First-principles data

HSE predicts that Si<sub>Se</sub> in orthorhombic GeSe (using elemental reference phases for the atomic chemical potentials) (remark: not checked against measurements) has a formation energy with the Fermi level at midgap of 2.28 eV, a lowest-formation-energy charge state at midgap of -2 e, a defect formation energy of the 0 charge state for E<sub>F</sub> at the valence band edge of 2.57 eV and a defect formation energy of the -2 charge state for E<sub>F</sub> at the valence band edge of 3.64 eV.
r2SCAN+rVV10//rev-vdW-DF2 predicts that MoOCl(a) → MoCl(a) + O(a) on the Si-terminated (110) face of Mo<sub>3</sub>Si (remark: this method puts whole depositions too far uphill) has a reaction energy with each species adsorbed separately of 0.41 eV.
rev-vdW-DF2//r2SCAN+rVV10 gives the reaction Zn* + 2 F* + 2 CH4(g) → Zn vacancy + Zn(CH3)2(g) + 2 HF(g) at a top Zn atom (originally bonded to 4 F and 1 O) on fluorinated wurtzite ZnO (10-10) surface with an F coverage of 11.9 nm⁻² (1.34 nm^2 surface supercell) (remark: r2SCAN+rVV10 missed its lab check on which materials etch; the surface is metastable, as it has a lower form) an overall reaction energy per atom removed of 3.90 eV.
HSE gives In-doped m-ZrO<sub>2</sub> (P21/c), 6.25 cat% In, with 1.56% compensating O vacancies (unstressed, disorder represented by a single Zr<sub>30</sub>In<sub>2</sub>O<sub>63</sub> quasirandom cell) (remark: not checked against measurements) a shortest axis of the pseudocubic unit cell of 5.160 angstrom, a pseudocubic lattice parameter b<sub>pc</sub>, with a<sub>pc</sub> ≤ b<sub>pc</sub> ≤ c<sub>pc</sub> of 5.196 angstrom and a pseudocubic long-axis length of 5.331 angstrom.
r2SCAN+rVV10 predicts that a short-circuited metal-insulator-metal stack (metal: Ir(111), insulator: wurtzite Al<sub>0.67</sub>Sc<sub>0.33</sub>N(0001)) (8 cation planes thick, ordered alloy with zigzag chains of the rarer cation, fcc Ir strained to fit the film, abrupt single-domain model, at the interface that the polarization points toward) (remark: not checked against measurements) has a N<sub>contacts</sub>/A for Al(film)–Ir(electrode) of 14.5 per nm², a shortest Al(film)–Ir(electrode) distance of 2.55 angstrom, a mean interfacial bond length between film Al and electrode Ir of 2.77 angstrom, a N<sub>contacts</sub>/A for Sc(film)–Ir(electrode) of 14.5 per nm², a shortest Sc(film)–Ir(electrode) distance of 2.66 angstrom and a mean interfacial bond length between film Sc and electrode Ir of 3.20 angstrom.
RPBE//rev-vdW-DF2 predicts that scission of surface-bound Al(CH<sub>3</sub>)<sub>3</sub> into surface-bound Al(CH<sub>3</sub>)<sub>2</sub> and CH<sub>3</sub> on Mo(110) predosed with F to 10.7 atoms/nm² (cell cross-section 1.12 nm^2) (remark: the layer has a lower arrangement that the search missed; the saddle has no imaginary mode on a rigid slab; the layer rearranges into a higher form than its reference, and a lower one may exist) has an E<sub>TS</sub> relative to the gas-phase reactant of 0.07 eV.
r2SCAN+rVV10 predicts that Pt(MeCp)Me3 adsorbed on chlorinated monoclinic HfO2(-111), with 2.3 terminal Cl and 6.9 bridging Cl per nm² (adsorbed without dissociation, 0.76/nm²) has an adsorbate charge state from Bader charge analysis (net charge, electron gain negative) of 0.01 e and a vacuum level shift upon adsorption of -0.17 eV.
transition-state theory on optB88-vdW//r2SCAN+rVV10 predicts that thiophene adsorbed on amorphous Si<sub>3</sub>N<sub>4</sub> with surface densities of 4.3 NH<sub>2</sub> and 4.3 NH per nm² (1.16 nm² supercell, gas pressure 10 Pa) (remark: not checked against measurements; one patch of a glass that a learned potential made; the slab has a lower form) has a log10 θ<sub>eq</sub> of the intact molecule at 250 °C, neglecting reactions of -6.4.
r2SCAN+rVV10 predicts that the reaction Si-O + H2O → Si-OH + H-O of one molecule with one Si-O bond in low-density amorphous SiO<sub>2</sub> (in the product state after cleavage of one typical Si–O bond (length 1.63 Å, Si–O–Si angle 127°, Si center bound to 4 O, departing O to 2 Si)) (remark: the glass is a bond-switching model; other bonds change too) has a Bader charge on Si at the site of attack of 3.26 e, a Bader charge of the leaving oxygen of -1.46 e, a Bader charge q of the O from the incoming molecule of -1.49 e and an atoms-in-molecules (AIM) net charge of the transferred hydrogen of 0.65 e.
transition-state theory on r2SCAN+rVV10 gives the reaction HfCp(NMe2)3 → Hf(C5H5)(NMe2)2* + NMe2* (HfCp(NMe2)3 = (cyclopentadienyl)tris(dimethylamido)hafnium) at a full inhibitor layer of butanethiol (bound by BuSH → C4H9S* + ½ H2; 5.7 per nm²), less one molecule per cell, on bare Ru(0001) (1.57 nm² cell, gas at 10 Pa) (remark: not checked against measurements; from a constrained structure, not a true saddle; with estimated vibrations) a log10 of the attempt frequency for reaction from the adsorbed state in s⁻¹ at 250 °C of 8.4 and a log k (base 10, k in s⁻¹) for the surface reaction from the adsorbed state at 250 °C of -41.7.
r²SCAN predicts that Ti<sub>C</sub> in 4H-SiC in P6<sub>3</sub>mc (at the 2b Wyckoff position with 4 Si nearest neighbours, average distance 1.88 Å) (remark: this charge state isn't settled) has a shortest Ti–Si separation, defect charge 0 of 2.20 angstrom and an off-center distance of the Ti dopant, charge state 0 of 1.27 angstrom.
r²SCAN predicts that a Zn atom (bonded to 4 O; 3.99 Å from the defect) (the higher in coupling of 2 such) at an O vacancy holding one H (charge -1; as H on metal; the missing O was bonded to 1 In and 3 Zn; nearest metals Zn at 1.5 Å, Zn at 1.7 Å, Zn at 1.8 Å, Zn at 2.6 Å and Zn at 2.9 Å) in non-crystalline In-Zn oxide of metal composition In:Zn = 1:3 (remark: such values missed their lab check; a learned potential made the glass; metals trap two of the electrons, and in HSE06 such forms are almost never as stable as charge +1) has a QCC C_Q for Zn-67 of -18.6 MHz and an EFG asymmetry parameter η of 0.45.
ωB97M-V//r2SCAN+rVV10 predicts that the reaction O-H* + O-Ta(NMe2)4* → (O)2Ta(NMe2)3* + HNMe2 (later ligand exchange; following O-H* + Ta(NMe2)5 → O-Ta(NMe2)4* + HNMe2; the grafted Ta is bonded to two O of the surface) on amorphous InGaZnO<sub>4</sub> with 6.9 OH groups per square nanometer (periodic surface cell, 1.16 nm²) (remark: r2SCAN+rVV10 missed its lab check on barriers; a higher saddle may lie on the way; one patch of a glass that a learned potential made) has a ΔE‡ of 1.15 eV, a barrier for the back reaction of the adsorbed products of 0.42 eV and an overall reaction barrier, maximum energy rise from any state to a subsequent state, including product desorption of 1.74 eV.
r²SCAN predicts that the Ga<sub>Sn</sub>–Nb<sub>Sn</sub> complex in tetragonal rutile SnO<sub>2</sub> (charge 0, atom: O with 1 Nb at 1.92 Å, 1 Sn at 2.09 Å and 1 Ga at 2.17 Å, 1.9 Å from the defect) has an O Bader charge q (ground state) of -1.22 e and an O Bader charge variation ΔQ with respect to the perfect lattice of 0.07 e.
HSE06 (relaxed in HSE06) predicts that the N_O defect in a-In-Ga-Zn-O with a cation ratio of In:Ga:Zn = 3:1:1 (O site with O–In bonds of 2.03, 2.06 and 2.09 Å before defect formation, ε<sub>F</sub> at the CBM, μ = ½E(N<sub>2</sub>) and ½E(O<sub>2</sub>)) (remark: a learned potential made the glass; not checked against measurements, and a related check on crystals missed; one site in one model) has a formation energy of the defect in the +1 charge state of 4.90 eV, a formation energy of the defect in the 0 charge state of 4.75 eV and a formation energy of the defect in the -1 charge state of 4.45 eV.
LAK on r2SCAN geometries predicts that InGaZnO4 (R3m) with Hf on 11.1% of the In sites (1.4×10²¹ cm⁻³) (crystal with Ga and Zn in separate layers, periodic array of neutral dopants, at the undoped r2SCAN lattice, site symmetry m, no spin-orbit coupling) (remark: the same calculation in HSE06 missed its lab check; another form is close in energy, and other methods may prefer it) has an optical bandgap increase with E<sub>F</sub> raised rigidly in the undoped host bands to give the same electron count of 1.323 eV, an electron effective mass from the plasma frequency (undoped host, rigid bands, same n) of 0.466 m_0 and an unscreened plasmon energy of the undoped host at matched electron density in the rigid-band approximation (RBA) of 2.01 eV.
one-shot HSE06 on r2SCAN+rVV10 orbitals and geometries gives a β-Ga<sub>2</sub>O<sub>3</sub> film (C2/m phase, (100) orientation, free-standing, 6 cation layers) (indexing cell 12.2 × 3.0 × 5.8 Å, surface cell 2×1, HF coverage per face: 2 per 35 Å²) (remark: not checked against measurements) an E<sub>surf</sub> (mean of both faces, relative to the crystal and free HF at 0 K) of -0.3 J m⁻², an energy relative to the bulk β (C2/m) phase and free HF at 0 K of -46.8 meV per cation and an average adsorption energy E<sub>ads</sub> per HF molecule, referenced to the clean slab (negative if favourable) of -0.874 eV.
r²SCAN gives an In atom (neighbours O at 2.11, 2.11, 2.13, 2.13 and 2.28 Å; nearest metal Zn at 3.02 Å) in amorphous indium gallium zinc oxide with an atomic ratio of In:Ga:Zn = 3:1:2 (pristine, quenched model 4) (remark: not checked against measurements; a learned potential made the glass) an In 1s binding energy shift in the initial-state approximation, relative to the In mean in the pristine film of 0.30 eV.
transition-state theory with Eckart tunneling on PW6B95-D3(BJ)//ωB97X-D3(BJ) predicts that the gas-phase abstraction Ru(CH3)Cp(CO)2 + H → Ru(CH2)Cp(CO)2 + H2 (remark: not checked against measurements) has a decadic logarithm of the reaction rate constant in cm³ per molecule per second at 100 °C in the high-pressure limit of -13.0, a decadic logarithm of the reaction rate constant in cm³ per molecule per second at 200 °C in the high-pressure limit of -12.6, a decadic logarithm of the reaction rate constant in cm³ per molecule per second at 300 °C in the high-pressure limit of -12.2 and a decadic logarithm of the reaction rate constant in cm³ per molecule per second at 400 °C in the high-pressure limit of -11.9.
r2SCAN molecular dynamics gives the recoil ejection of MgF from the surface of fluorinated MgO(111), with 13.1 bridging F per nm² (kick along the outward normal to the group MgF as a whole with ligands that it shared with its neighbours, which has 3 Mg-O, 2 Mg-F and 2 F-Mg bonds to the surface and whose Mg lies 0.96 Å below the highest atom, 0.91 nm² cell at 0 K, one trajectory after a recoil of 14.01 eV) a m(MgF) within the atomic spheres at t = 6.94 fs of 0.00 μ_B, a m(MgF) within the atomic spheres at t = 14.3 fs of 0.00 μ_B, a m(MgF) within the atomic spheres at t = 21.82 fs of 0.00 μ_B, a m(MgF) within the atomic spheres at t = 29.54 fs of 0.00 μ_B, a m(MgF) within the atomic spheres at t = 37.98 fs of 0.00 μ_B and a m(MgF) within the atomic spheres at t = 47.43 fs of 0.00 μ_B.
DD-PBE0 on HSE06 geometries gives Si<sub>i</sub> in zinc blende SiGe in F-43m (an ordered alloy, charge +1, spin 1/2, about C1 symmetry, nucleus: Ge with 5 Si at 2.39 to 2.76 Å and 2 Ge at 2.49 to 2.77 Å, part of the defect, 2.39 Å from the atom with the most spin) (remark: this charge is never the stable one; sensitive to the k-mesh; rough, as it's sensitive to the k-mesh; the isotropic part lacks core polarization) a ⁷³Ge Fermi contact hyperfine interaction of 2.94 MHz and a ⁷³Ge axial hyperfine parameter b (defined by A∥ = a + 2b) of -5.08 MHz.
transition-state theory on r2SCAN+rVV10 predicts that the reaction Hf(NMe2)4 → Hf(NMe2)3* + NMe2* (Hf(NMe2)4 = tetrakis(dimethylamido)hafnium) at a full inhibitor layer of hexanethiol (bound by HexSH → C6H13S* + ½ H2; 6.1 per nm²) on bare Cu(111) (1.48 nm² cell, gas at 10 Pa) (remark: not checked against measurements; a surface atom is drawn up, over an unknown barrier; from a constrained structure, not a true saddle; its electronic state is in doubt; with estimated vibrations) has a log10 of the attempt frequency for reaction from the adsorbed state in s⁻¹ at 250 °C of 9.9 and a log k (base 10, k in s⁻¹) for the surface reaction from the adsorbed state at 250 °C of -29.3.
binary-encounter-Bethe (BEB) theory on Hartree-Fock orbitals with an ωB97M-V threshold gives gaseous W(CO)(N2) (name: carbonyl(dinitrogen)tungsten) (remark: not checked against measurements; Hartree-Fock's electronic state may differ from DFT's; a ground state's spin is unsure) an electron collisional ionisation rate coefficient in a Maxwellian plasma with kT_e = 2 eV of 1e-15 m³/s, an electron collisional ionisation rate coefficient in a Maxwellian plasma with kT_e = 3 eV of 5.1e-15 m³/s, an electron collisional ionisation rate coefficient in a Maxwellian plasma with kT_e = 5 eV of 2.3e-14 m³/s and an electron collisional ionisation rate coefficient in a Maxwellian plasma with kT_e = 10 eV of 9.2e-14 m³/s.
r2SCAN on HSE06 geometries predicts that As<sub>N</sub> in w-AlN (charge +1, spin 1/2, about C3v symmetry, nucleus: Al with 4 N at 1.86 to 1.93 Å, 4.77 Å from the atom with the most spin, mean of 3 alike) (remark: the isotropic part lacks core polarization) has an a<sub>iso</sub>(²⁷Al) of 6.09 MHz and an axial part b of the aluminum-27 hyperfine interaction (A∥ = A<sub>iso</sub> + 2b) of 1.56 MHz.
r2SCAN+rVV10 predicts that Hf(NEtMe)4 adsorbed on TiN(111), with a full layer of O in the places of the next N (adsorbed without dissociation, 0.68/nm²) (remark: an idealized termination; a bond of the surface opens) has an adsorbate charge state from Bader charge analysis (net charge, electron gain negative) of 0.30 e and a ΔΦ of -2.13 eV.
PBEsol ΔSCF on r2SCAN geometries gives F on O's site next to a vacancy of O in wurtzite BeO in P63mc (charge +1, atom: F with 4 Be at 1.75 to 2.09 Å, part of the defect) (remark: such values missed their lab check, which had only other elements) a ΔE<sub>B</sub>(F 1s) relative to F_O (q = +1) of -0.27 eV.
PBE0-D3(BJ)//ωB97X-D3(BJ) predicts that the gas-phase dissociative ionization e⁻ + TeH(SiMe3) → Te(SiMe3)⁺ + H + 2 e⁻ (remark: not checked against measurements) has a thermochemical reaction threshold ΔE(0 K) of 10.56 eV.
scalar-relativistic r2SCAN predicts that a neutral Tl atom interacting with a neutral Bi atom in vacuum (spin treatment: unrestricted, state: lowest found) has an expectation value of S² at a separation of 1.6 Å of 0.00, an expectation value of S² at a separation of 1.8 Å of 0.00, an expectation value of S² at a separation of 2 Å of 0.00, an expectation value of S² at a separation of 2.2 Å of 2.01, an expectation value of S² at a separation of 2.4 Å of 2.01 and an expectation value of S² at a separation of 2.6 Å of 2.01.
scalar-relativistic Hartree-Fock predicts that an isolated pair of neutral Cs and Hf atoms (lowest electronic state found, relative to the separate atoms) (remark: not checked against measurements) has a pair interaction energy at an interatomic distance of 0.4 Å of 8458.1 eV, a pair interaction energy at an interatomic distance of 0.45 Å of 5835.1 eV, a pair interaction energy at an interatomic distance of 0.5 Å of 4161.3 eV, a pair interaction energy at an interatomic distance of 0.6 Å of 2279.3 eV, a pair interaction energy at an interatomic distance of 0.7 Å of 1309.9 eV and a pair interaction energy at an interatomic distance of 0.8 Å of 782.4 eV.
r²SCAN gives (Na, Sc)-codoped w-ZnO with Na on 4.17% and Sc on 4.17% of cation sites (unstressed, one Zn<sub>44</sub>Na<sub>2</sub>Sc<sub>2</sub>O<sub>48</sub> SQS, uniform polarity inversion across the flat-layer hexagonal state) (remark: the same calculation in r2SCAN+rVV10 missed its lab check; real films switch at far lower fields) an E<sub>c</sub>,int from the path's maximum slope, forward direction of 14.5 MV/cm and an intrinsic switching field from the maximum slope of the energy path, backward of 13.8 MV/cm.
RPBE ΔSCF on r2SCAN+rVV10 geometries gives a C atom (bonded to 2 H and 2 C) of intact adsorbed EtCOOH on bare CoSi2(111), ending in a Si-Co-Si trilayer (coverage 0.91 per nm²) (remark: not checked against measurements; at best metastable, as a reacted form is lower; the hole is probably overscreened in this small cell; a charge-transfer final state, so the main line may lie higher) a core-level C 1s binding-energy shift (relative to C bonded to 2 H and 2 C in gaseous EtCOOH, after adding the adsorbate-free surface's work function) of -0.18 eV.
PBE0-D3(BJ)/SMD//B3LYP-D4 gives the aqueous cleavage of the Sc-O bond of Sc(OH)2(H2O)-OSc(OH)2(H2O) (a cluster model of Sc2O3) by OH⁻ (3 further explicit waters, etchant at 1 mol/L, hydrolysis) (remark: this method missed its lab check; includes the metal's uptake of water; the metal may hold too few waters; forms with a further bridge, which can be much lower, were left out) a relative Gibbs energy of the pre-reactive complex (25 °C, separated reactants as zero) of -69.2 kJ/mol, a ΔG‡ (Sc–O cleavage, 25 °C, vs. separated reactants) of -22.1 kJ/mol and a ΔG<sub>PC</sub> relative to isolated reactants (T = 25 °C) of -36.9 kJ/mol.